crystal, symmetry, case, theory, remark, work function [eV], experimental value
pilsenite (Bi4Te3), R-3m, "(11-20) slab, slab thickness = 6.7 Å", PBE, -, 4.36, -
AISe, P4/nmm, "(100) slab, slab thickness = 3.9 Å", PBEsol+D3(BJ), -, 4.21, -
C49 TiSi2, Cmcm, "(001) surface, 5.3 Å film", PBE, -, 4.43, TiSi2 (Fddd): work function = 3.95 eV
tantalum trialuminide, -, "thin (100)-oriented layer, around 8 angstroms thick, outermost aluminum swapped out for indium", PBEsol, -, 4.17, -
Fe2Ni3, Immm, "(001) slab, slab thickness = 6.3 Å", PBE, -, 4.48, -
TaNbC, P3m1, "(11-20) slab, slab thickness = 4.7 Å", PBE, -, 3.58, -
ordered W0.5Mo0.5N, P-3m1, "(10-10) slab, slab thickness = 7.3 Å", PBEsol, -, 4.65, -
Mo, Im-3m, "(001) surface, 7.8 Å film", PBE, -, 3.96, "work function = 4.5 eV (single crystal, (001) face, thermionic emission)"
Y3ICl2, -, sheet, PBEsol, -, 4.57, -
TiNbN2, P-6m2, "(11-20) slab, slab thickness = 5.9 Å", PBE, -, 3.84, -
ZrCuSi2, P4/nmm, "(100) slab, slab thickness = 3.7 Å", WC, -, 4.54, -
dimagnesium plumbide, P-3m1, "(10-10) slab, slab thickness = 14.7 Å", r2SCAN, -, 3.70, -
ordered WSe0.25Te1.75, Pm, "2D slab, layer count 1", PBE+D3(BJ), -, 4.32, -
LaPd2Sb2, P4/nmm, "(100) slab, slab thickness = 7.0 Å", AM05, -, 3.88, -
MnP-type chromium(III) phosphide, Pnma, "(010) slab, slab thickness = 6.0 Å", PBEsol, doubtful, 4.57, -
ordered TiSi0.5Ge0.5, -, "thin (100)-oriented layer, roughly 7 angstroms thick, using the ordered phase's crystallographic axes, outermost titanium atoms replaced by platinum", PBEsol, -, 4.95, -